Cs2AgCuTe2 (P-6m2)
functional: r2SCAN
average volume per atom: 36.0 Å³/atom

ordered Ba0.5Sr0.5O2 (C2/m), 1 + 1 superlattice
functional: HSE06
mass density: 5.223 g/cc
mean nearest-neighbour (NN) spacing: 1.861 Å
cell length a: 7.760 Å
b: 3.658 Å
c lattice constant: 7.368 Å
interaxial angle β in the conventional cell: 118.5 °